| Crystal | Space group | Method | σ<sub>abs</sub>/V for a small spherical nanoparticle in water at λ = 400–700 nm [μm²/μm³] | σ<sub>abs</sub>/V for a small spherical nanoparticle in water at λ = 700–1350 nm [μm²/μm³] |
|---|---|---|---|---|
| W<sub>2</sub>Ir<sub>5</sub>Pd | Amm2 | DFT (r2SCAN) | 6.5 | 3.4 |